Computed values

| compound | space group | theory | remark | largest atomic moment [μB] | magnetisation [T] | size of the spin polarisation at Fermi level [%] | lead of parallel spins over the best other order [meV per magnetic atom] |
|---|---|---|---|---|---|---|---|
| Ni5SiO8 | P-31m | r2SCAN+U | the magnetic order is undecided | 1.51 | 0.63 | 100 | 0.3 |